Computed values

A C atom (bonded to H, O and 2 C) of intact adsorbed iPrOH on 0.25 ML O(fcc)/Ir(111)-(2×2) (coverage 0.98 per nm²) was studied in r2SCAN on r2SCAN+rVV10 geometries, where its atoms-in-molecules (AIM) charge on C in the ground state equals 0.43 e, its Bader charge of C with the core hole (hole charge included) equals -0.64 e and its increase in the adsorbate's Bader electron population with the core hole (an overestimate of the charge transfer) equals 0.32. A C atom (in C8H13Pt; bonded to 3 C, and to Mo of the surface) of the adsorbed product of the step Pt(MeCp)Me3 → Pt(MeCp)Me2* + Me* on clean Mo(110) surface (coverage 0.89 per nm²) was studied in r2SCAN on r2SCAN+rVV10 geometries (remark: the product may have lower forms), where its atoms-in-molecules (AIM) charge on C in the ground state equals -0.20 e, its Bader charge of C with the core hole (hole charge included) equals -1.11 e and its increase in the adsorbate's Bader electron population with the core hole (an overestimate of the charge transfer) equals 0.92. A C atom (in C6H17HfN2O2; bonded to 3 H and C; one of 2 alike) of the adsorbed product of the step O-Hf(NEtMe)3* + H2O2 → O-Hf(NEtMe)2(OOH)* + HNEtMe (earlier: Hf(NEtMe)4 binds at O-H and loses NEtMe as HNEtMe) on α-cristobalite SiO2(101) with 4.9 single silanols per nm² (coverage 0.61 per nm²) was studied in r2SCAN on r2SCAN+rVV10 geometries (remark: the product may have lower forms), where its atoms-in-molecules (AIM) charge on C in the ground state equals 0.04 e, its Bader charge of C with the core hole (hole charge included) equals -1.07 e, its increase in the adsorbate's Bader electron population with the core hole (an overestimate of the charge transfer) equals 0.05 and its difference between the highest and lowest initial-state C 1s shifts of like atoms equals 0.12 eV. A C atom (bonded to 3 H and N; one of 8 alike) of intact adsorbed Ti(NMe2)4 on Ru(0001) surface with a 1/4 ML p(2×2) oxygen adlayer in hcp hollow sites (coverage 0.99 per nm²) was studied in r2SCAN on r2SCAN+rVV10 geometries, where its atoms-in-molecules (AIM) charge on C in the ground state equals 0.35 e, its Bader charge of C with the core hole (hole charge included) equals -0.77 e, its increase in the adsorbate's Bader electron population with the core hole (an overestimate of the charge transfer) equals 0.54 and its difference between the highest and lowest initial-state C 1s shifts of like atoms equals 0.57 eV. Within r2SCAN on r2SCAN+rVV10 geometries, a C atom (bonded to 3 H and C; C-C 1.51 Å; one of 2 alike) of gaseous bis(N,N'-diisopropylacetamidinato)magnesium (Mg(iPr-amd)2) (isolated molecule) is found to have an atoms-in-molecules (AIM) charge on C in the ground state of -0.05 e and a Bader charge of C with the core hole (hole charge included) of -1.12 e. A C atom (in C2H6N; bonded to 3 H and N; one of 2 alike) of the adsorbed product of the step Ti(NMe2)4 → Ti(NMe2)3* + NMe2* on bare W(110) (coverage 0.88 per nm²) was studied in r2SCAN on r2SCAN+rVV10 geometries (remark: the product may have lower forms), where its atoms-in-molecules (AIM) charge on C in the ground state equals 0.30 e, its Bader charge of C with the core hole (hole charge included) equals -0.77 e and its increase in the adsorbate's Bader electron population with the core hole (an overestimate of the charge transfer) equals 0.57. A C atom (bonded to H and 2 C) of intact adsorbed hexafluoroacetylacetone (enol) on HfO2 (amorphous, 6.7 surface OH per nm²) (coverage 0.84 per nm²) was studied in r2SCAN on r2SCAN+rVV10 geometries (remark: one small patch, and a learned potential made the glass; at best metastable, as a reacted form is lower; a bond of the surface opens), where its atoms-in-molecules (AIM) charge on C in the ground state equals 0.13 e, its Bader charge of C with the core hole (hole charge included) equals -1.19 e and its increase in the adsorbate's Bader electron population with the core hole (an overestimate of the charge transfer) equals 0.21. Within r2SCAN on r2SCAN+rVV10 geometries, a C atom (bonded to 3 H and N; one of 8 alike) of intact adsorbed Zr(NMe2)4 on InGaZnO4 (amorphous, 6.9 surface OH per nm²) (coverage 0.86 per nm²) (remark: one small patch, and a learned potential made the glass; the surface is metastable, as it has a lower form; at best metastable, as a reacted form is lower) is found to have an atoms-in-molecules (AIM) charge on C in the ground state of 0.41 e, a Bader charge of C with the core hole (hole charge included) of -0.72 e, an increase in the adsorbate's Bader electron population with the core hole (an overestimate of the charge transfer) of 0.13 and a difference between the highest and lowest initial-state C 1s shifts of like atoms of 0.68 eV.